TaTiGe2Si2 in C2, (100) facet, 4.3 Å thick by WC -> work function 4.3 eV
RuCuAl4 in R-3m, (11-20) surface, 8.2 Å film by PBE -> work function 4.4 eV
Cu2TlSe2 in I4/mmm, (101) surface, 11.0 Å film by r2SCAN -> work function 5.3 eV
TiSi in Cmmm, (100) surface, 7.2 Å film by r²SCAN+rVV10 -> work function 4.0 eV
Ta2WSi6 in C222, (001) surface, 13.0 Å film by r2SCAN -> work function 4.0 eV
Sn4Cu3Au in C2/m, (010) facet, 6.3 Å thick by PBEsol -> work function 4.4 eV
SnGeBi3SbSe8, 2D sheet by PBEsol (remark: doubtful) -> work function 5.6 eV
NiAl (nickel monoaluminide), film with its surfaces parallel to the (110) planes, approx. thickness 8 Å, Ge instead of the outermost Al by PBEsol -> work function 4.8 eV
MnP-type NiSi in Pnma, (001) surface, 5.6 Å film by LDA -> work function 4.4 eV; vs experiment: NiSi (Pnma): work function = 4.84 eV (approximate value)
CaF2-type nickel disilicide, (110) facet, 7.7 Å thick by revPBE -> work function 4.4 eV; vs experiment: NiSi2 (Fm-3m): work function = 5.03 eV
TiWO4 in I-4m2, (100) facet, 7.9 Å thick by PBE -> work function 3.9 eV
HfSiSe (hafnium silicon selenide) in P4/nmm, (100) facet, 5.4 Å thick by r2SCAN -> work function 4.5 eV
PtNiGeSi in P21/m, (010) surface, 5.4 Å film by r2SCAN -> work function 4.8 eV
Y2Te2Se, As atom occupying a Te lattice site in a sheet, substitution level 1/14 by r²SCAN+D3(BJ)-ATM (remark: doubtful) -> work function 6.1 eV
AlAg2Sc in Fm-3m, (110) facet, 9.2 Å thick by PBE -> work function 3.6 eV
Ru2LaAs2 in I4/mmm, (100) facet, 4.2 Å thick by PBEsol -> work function 3.8 eV